tetragonal Sr-Ag-Ga compound SrAg₈Ga₄ in I4/mmm, no. 139 was studied in r²SCAN, where its B0 equals 84 GPa. cubic Hf-Fe-Au compound HfFe₄Au in F-43m, no. 216 was studied in r²SCAN, where its V/N equals 13.9 Å3/atom. Within r²SCAN, tetragonal Ba-Ag-Ga-Sn compound Ba₂Ag₄Ga₃Sn in P-4m2, no. 115 is found to have a real part of the dielectric constant at a wavelength of 633 nm of -11 and an absorptive part ε2 of the complex permittivity for 633 nm light of 16. Within r2SCAN + spin-orbit coupling, hexagonal zinc telluride in P6₃mc, no. 186 is found to have a depth of the split-off band below the valence-band maximum of 0.87 eV, a SOC-induced valence-band spin splitting of 0.00 meV, a spin-splitting energy ΔE (CB) of 0.00 meV and a CB spin-splitting coefficient α of 0.08 eV Å. Within r²SCAN, hexagonal titanium platinum phosphide Ti₂PtP₂ in P6₃/mmc, no. 194 is found to have an electronic density of states N(EF) with SO coupling of 0.37 per eV per atom and an atomisation energy per atom including spin-orbit effects of 5.23 eV/atom. monoclinic rubidium zinc cobalt oxide Rb₆ZnCoO₅ in Cm, no. 8 was studied in r2SCAN+U, where its Rb 4p orbital occupancy per atom equals 5.9, its rubidium 4p band centre (filled states only, valence band top at zero) equals -11.25 eV, its Zn 3d orbital occupancy per atom equals 9.9, its zinc 3d band centre (filled states only, valence band top at zero) equals -5.54 eV, its Co 3d orbital occupancy per atom equals 7.2 and its cobalt 3d band centre (filled states only, valence band top at zero) equals -2.92 eV. Within r2SCAN+U+rVV10, rhombohedral Mn₃GeCl₈ in R-3m, no. 166 is found to have an electron DOS effective mass of 6.5 m_0, an effective density of states in the conduction band at 300 K of 4.2e+20 cm^-3, a gap to the next-higher conduction band in the same spin channel of 0.00 eV, a mh of 3.9 m_0, a hole DOS effective mass of 8.9 m_0 and a Nv at 300 K of 6.7e+20 cm^-3. Within r²SCAN, trigonal Hf-Nb-Mn-Al compound Hf₂NbMn₈Al in P3m1, no. 156 is found to have a rigidity modulus of 80.3 GPa, an E-modulus of 184 GPa, a Poisson coefficient of 0.15, a ρ of 8.49 g/cc, a modulus of hydrostatic compression of 87.0 GPa and a universal anisotropy index A^U of 0.07. hexagonal strontium gold silicide SrAuSi in P-6m2, no. 187 was studied in r²SCAN, where its rigidity modulus equals 31.6 GPa, its E-modulus equals 82.0 GPa, its Poisson coefficient equals 0.30, its ρ equals 7.06 g/cc, its modulus of hydrostatic compression equals 64.2 GPa and its universal anisotropy index A^U equals 0.28. Within HSE06, monoclinic Ag₃TeSe₂ in P2₁/m, no. 11 is found to have a calculated energy gap of 0.00 eV. orthorhombic Ra(NH₃)₂(BH₄)₂ in Pnc2, no. 30 was studied in r2SCAN+rVV10, where its electric field gradient Vzz at Ra equals 22.3 ×10²¹ V/m², its radium electric field gradient (EFG) asymmetry parameter equals 0.55, its electric field gradient Vzz at B equals -0.22 ×10²¹ V/m², its boron electric field gradient (EFG) asymmetry parameter equals 0.89, its absolute value of the nuclear quadrupole coupling constant of boron equals 0.213 MHz and its highest pure quadrupole resonance frequency of boron equals 0.120 MHz. triclinic nickel tantalum fluoride NiTa₂F₁₂ in P-1, no. 2 was studied in r2SCAN+U+rVV10, where its site-projected magnetic moment of Ni equals 1.77 Bohr magnetons. Within r²SCAN, orthorhombic europium scandium oxide EuScO₃ in Pnma, no. 62 is found to have an elastic constant C11 of 287 GPa, an elastic constant C12 of 121 GPa, an elastic constant C13 of 118 GPa, an elastic constant C22 of 270 GPa, an elastic constant C23 of 113 GPa and an elastic constant C33 of 268 GPa. kappa-Co₃AlC was studied in r²SCAN, where its mean atoms-in-molecules (AIM) charge on Co equals -0.16 e, its mean atoms-in-molecules (AIM) charge on Al equals 1.67 e and its mean atoms-in-molecules (AIM) charge on C equals -1.18 e. Within r²SCAN, orthorhombic Sr₂GeSi in Amm2, no. 38 is found to have a ΔEf of -0.63 eV/atom. Within r²SCAN, orthorhombic Au-In-Sn-Bi compound Au₄InSnBi₂ in Imma, no. 74 is found to have a Bi 6p orbital occupancy per atom of 3.2 and a Bi 6p-band center vs. EF (occupied states) of -3.21 eV.